When a thin (110)-oriented layer of Al1 Ru4 Ta2 Ti1 (about 9 Å thick) is calculated with SOGGA, the electronic DOS in a window of about ±0.2 eV centered on the Fermi energy is 0.576 states/eV per atom.
We ran PBEsol on Co1 Ga2 Zr1 (No. 63) and found that its electronic DOS in a window of about ±0.2 eV centered on the Fermi energy is 0.509 states/eV per atom, its shear modulus (VRH average) is 75.24 GPa, its Young's modulus E in the Hill approximation is 193.7 GPa, its Voigt-Reuss-Hill Poisson ratio ν_VRH is 0.287, its polycrystalline longitudinal sound velocity is 5.595 km/s and its aggregate shear-wave velocity VS is 3.057 km/s.
We ran HSE06 on the (10-10) surface of Y6AlSb2 (P-62m) (7.1 Å film) and found that its electronic DOS in a window of about ±0.2 eV centered on the Fermi energy is 0.724 states/eV per atom.
When Ni3 Sc2 Zn1(10-10) surface (No. 194) (8.6 Å film) is calculated with PBEsol, the electronic DOS in a window of about ±0.2 eV centered on the Fermi energy is 0.810 states/eV per atom.
We ran LDA on Ga3 Sr2(001) surface (No. 63) (10.8 Å film) and found that its electronic DOS in a window of about ±0.2 eV centered on the Fermi energy is 0.662 states/eV per atom.
We ran HISS on Ge2 Ni1 Pd1(010) surface (No. 11) (5.3 Å film) and found that its electronic DOS in a window of about ±0.2 eV centered on the Fermi energy is 0.261 states/eV per atom.
When Au2 Zr1(100) surface (No. 139) (8.9 Å film) is calculated with r2SCAN, the electronic DOS in a window of about ±0.2 eV centered on the Fermi energy is 0.587 states/eV per atom.
When the (001) surface of Ti5Ir6Zn (Immm) (12.3 Å film) is calculated with HSE06, the electronic DOS in a window of about ±0.2 eV centered on the Fermi energy is 0.544 states/eV per atom.
When the (110) surface of Mn2Au3Al (P4mm) (9.5 Å film) is calculated with PBEsol, the electronic DOS in a window of about ±0.2 eV centered on the Fermi energy is 0.457 states/eV per atom, the spin polarisation in the vicinity of the Fermi level is -26.18 % and the maximum local spin moment is 4.029 μB.
We ran HSE06 on a thin (0001)-oriented layer of Cu3 Mg3 Y1 (about 9 Å thick (on the ordered crystal's own axes), with Li for the outermost Mg) and found that its electronic DOS in a window of about ±0.2 eV centered on the Fermi energy is 0.447 states/eV per atom.
When the (010) surface of Fe2Zr3Si4 (C2/m) (5.8 Å film) is calculated with LDA, the electronic DOS in a window of about ±0.2 eV centered on the Fermi energy is 0.827 states/eV per atom, the spin polarisation in the vicinity of the Fermi level is -24.55 % and the maximum local spin moment is 2.208 μB.
When the (11-20) surface of Hf2GaN (R3m) (4.8 Å film) is calculated with r2SCAN+D3(BJ)-ATM, the electronic DOS in a window of about ±0.2 eV centered on the Fermi energy is 0.598 states/eV per atom.